crystal, space group, method, net magnetisation (Pr-4f moments not included) [μB per formula unit]
Li2CePrO2Se2, P4mm, r2SCAN, 0.00
PrGdCu2O2S2, P4mm, r2SCAN, 0.00